Calculated properties

Compound & Space group & System & Theory & Defect formation energy [eV] \\
\hline
Zn$_{2}$Mg$_{3}$O$_{5}$ & C2/m & neutral oxygen vacancy (next to 5 Mg and 1 Zn), 30-atom supercell, referenced to the pure elements & SevenNet-0 (machine-learned potential) & 6.45 \\
Zn$_{5}$Mg$_{3}$O$_{8}$ & Amm2 & neutral magnesium vacancy (site 2 of 2), 32-atom supercell, referenced to the pure elements & LDA & 8.66 \\